r2SCAN+rVV10 run on GeS₂ (germanium disulfide) (I2₁2₁2₁, No. 24) finished: bulk modulus = 33 GPa [measured: GeS2 (amorphous): bulk modulus = 13.5 GPa]
DFT (r2SCAN) run on NaCa₁₄Ru(O₂)₁₆ (C2/m, No. 12) finished: bulk modulus = 95 GPa
DFT (PBEsol) run on W₃Os₂SiC (Fd3̄m, No. 227) finished: bulk modulus = 356 GPa
DFT (r2SCAN) run on Cs₂La₂Ti₃O₁₀ (I4/mmm, No. 139) finished: bulk modulus = 67 GPa
DFT (r2SCAN) run on Ti₅Pt₂AuC₄ (P3̄m1, No. 164) finished: bulk modulus = 215 GPa
r2SCAN+U run on Fe₁₁O₁₂ (P1̄, No. 2) finished: bulk modulus = 172 GPa
DFT (r2SCAN) run on K2La8O8Te5 (I4/mmm) finished: bulk modulus = 54 GPa
r2SCAN+D4 run on Pt3Te (I4/mmm) finished: bulk modulus = 68 GPa
r2SCAN+rVV10 run on Na2AgSb (Cmcm) finished: bulk modulus = 28 GPa
DFT (r2SCAN) run on MgZn2O3 (P63mc) finished: bulk modulus = 141 GPa
DFT (r2SCAN) run on Sc3Hf2B4N3 (P63mc) finished: bulk modulus = 230 GPa
DFT (r2SCAN) run on TiMo₃C₄ (Pm, No. 6) finished: bulk modulus = 330 GPa
r2SCAN+rVV10 run on Os₂As₂TeSe (P2₁, No. 4) finished: bulk modulus = 160 GPa
DFT (r2SCAN) run on NaY4Th3As6Te2 (R-3m) finished: bulk modulus = 67 GPa
r2SCAN+U run on AuWSbO₆ (C222₁, No. 20) finished: bulk modulus = 138 GPa
DFT (r2SCAN) run on OsRh₂Pt (I4/mmm, No. 139) finished: bulk modulus = 321 GPa
DFT (r2SCAN) run on RuTaO5 (P2/c) finished: bulk modulus = 152 GPa
DFT (r2SCAN) run on NaCu₃Hf₂O₆ (C2/m, No. 12) finished: bulk modulus = 114 GPa
DFT (r2SCAN) run on KSr₂VO₅ (I4/mcm, No. 140) finished: bulk modulus = 67 GPa
DFT (r2SCAN) run on BiZr₃N₂ (P6₃/mmc, No. 194) finished: bulk modulus = 163 GPa
DFT (r2SCAN) run on Cd₂Ti₄N₃ (P3̄m1, No. 164) finished: bulk modulus = 154 GPa
DFT (r2SCAN) run on Pr₃Nd₂Pt₂Bi (I4̄2m, No. 121) finished: bulk modulus = 58 GPa
DFT (r2SCAN) run on Rb₃Nb₈O₁₂ (I4/mmm, No. 139) finished: bulk modulus = 102 GPa
DFT (r2SCAN) run on CaTa₂O₆ (calcium metatantalate) (Pbcn, No. 60) finished: bulk modulus = 115 GPa